Computed values

rev-vdW-DF2 predicts that adsorbed SiSiSi on Rh(111) (remark: an adsorbate's atoms are at most weakly bonded to each other) has a shortest bond from adsorbate Si to surface Rh of 2.31 Å and a Si-Si bond length within the adsorbate of 2.81 Å. rev-vdW-DF2 predicts that SiCH3 on Si-terminated MnP-type RhSi(011), axes b < a < c has a shortest bond from adsorbate Si to surface Rh of 2.42 Å, a shortest bond from adsorbate Si to surface Si of 2.48 Å, a C-H bond length within the adsorbate of 1.10 Å and a C-Si bond length within the adsorbate of 1.89 Å.